Computed values

According to rev-vdW-DF2 on r2SCAN+rVV10 geometries, one CH4 molecule in amorphous SiO2 of ordinary density, built by bond switching (at one cell's bottleneck, in a ring of 7 Si and 7 O atoms, centred 2.29 Å from the nearest atom of the undisturbed glass, closest contact H to O 2.18 Å) (remark: not checked against measurements; the glass is a bond-switching model) has a barrier to permeation (highest point of the easiest path through the glass, relative to the free gas) of 1.36 eV and a barrier to diffusion (highest point of the easiest path through the glass, relative to the lowest site) of 1.67 eV.